Calculations on BaCaSn in Pnma with r2SCAN's bands fitted to HSE06's (with spin-orbit coupling) yield a band gap of the bands used, in HSE06 with spin-orbit coupling of 0.56 eV.

With HSE06, we obtain for K2Hg3F8 in C2/m a theoretical band gap of 3.76 eV.

With Boltzmann equation in the hybrid HSE06+D3, we obtain for Bi2Sn3Te6 in R-3m (remark: k-mesh untested) a mean lattice thermal conductivity in HSE06 at 300 K of 1.8 W/(m K).

Calculations on 1T-GeS2 in P-3m1 with r2SCAN+rVV10 yield a net magnetic moment of 0.00 μB/atom.

Calculations on L12 AgAu3 in Pm-3m with r2SCAN+rVV10, from the Fermi surface yield a mean plasma frequency of 8.48 eV.

Calculations on Ba2PtIn3 in Cm with PBEsol yield a net magnetic moment of 0.00 μB/atom.

With HSE06, we obtain for Lu2WO6 in P42/mnm a theoretical band gap of 4.20 eV.

Calculations on MgSb4Se7 in P-3m1 with HSE06 yield a theoretical least direct gap of 0.51 eV.

Calculations on BiGa2S4 in P4/nnc with perturbation theory (r2SCAN) yield an electronic permittivity, as AMSET was given it of 6.6.

With anisotropic Eliashberg theory in r2SCAN, we obtain for Y3In5 in Cmcm a superconducting temperature by anisotropic Eliashberg theory in r2SCAN, with any correction for spin-orbit coupling of 0.1 K.

With r²SCAN, we obtain for the (001) Li6Au surface in Cmcm a surface energy of 0.54 J/m2.

With r2SCAN+U, we obtain for PbNi(BO3)2 in R-3 a lowest optical vibration at Γ of 160 cm⁻¹.